DFT results

When ScGaN2 in R-3m is calculated with TM, the volume is 10 Å³ per atom.
When Sc3BC3 in #123 is calculated with r2SCAN, the energy of formation is -0.7 eV per atom.
When PtGeS in #29 is calculated with PBEsol, the energy of formation is -0.7 eV per atom.
We ran HSE06 on Ti2V3Fe in #166 and found that its density of states within about 0.2 eV of the Fermi level is 0.452 states/eV per atom.
We ran MACE-MPA-0 (machine-learned potential) on Ba3Ca2SnS6 in #5 and found that its bulk modulus is 39 GPa.
When BaPdBi2 in Cmcm is calculated with r2SCAN, the density of states within about 0.2 eV of the Fermi level is 0.331 states/eV per atom, the shear modulus (Hill average) is 19.37 GPa, the Young's modulus (Hill average) is 51.67 GPa, the Poisson's ratio (Hill average) is 0.334, the longitudinal speed of sound in a polycrystal is 2.966 km/s and the transverse speed of sound in a polycrystal is 1.482 km/s.
We ran PBEsol on LaSeF in R-3m and found that its mean electron mass is 0.80 electron masses.
We ran EAM (force field) on MoNiAl in #187 (remark: without LO-TO splitting) and found that its top optical phonon is 280 cm⁻¹.
When PdP2S6 in #53 is calculated with HSE06, the volume is 23 Å³ per atom.
When Cr5NiPt2N2 in I4/mmm is calculated with PET-OMat-S (machine-learned potential) (remark: doubtful: the cell and its end members may not have kept one structure), the energy of mixing from Ni3PtN and Cr3PtN in the Pm-3m structure is 18.48 meV/atom.
We ran r2SCAN on NbNi6Al in #187 and found that its density is 8.520 g/cm³, its mean distance to the nearest neighbour is 2.480 Å, its lattice constant a is 5.070 Å, its lattice constant c is 4.133 Å and its mean distance from the Al site to its 12 nearest neighbours is 2.543 Å.
We ran PBEsol on K2CaH3F in #71 (biaxially strained by -1% in the (001) plane) (remark: without LO-TO splitting) and found that its top optical phonon is 1327 cm⁻¹.
When AgCuCdGeSe2S2 in #5 is calculated with vdW-DF2, the energy of formation is -0.4 eV per atom.
When Hf2ZrRh in #123 is calculated with r2SCAN+SOC, the density of states within about 0.2 eV of the Fermi level is 0.878 states/eV per atom and the mean Fermi velocity is 3.459 10⁵ m/s.
When ScTlGeCl6 in P312 is calculated with r2SCAN, the mean electronic relative permittivity is 3.595, the long-wavelength refractive index (mean over directions) is 1.896 and the birefringence (extraordinary less ordinary index) is -0.141.
We ran r2SCAN on NiZnTe in #216 and found that its density is 7.919 g/cm³, its mean distance to the nearest neighbour is 2.578 Å, its lattice constant a is 5.954 Å and its mean distance from the Zn site to its 4 nearest neighbours is 2.578 Å.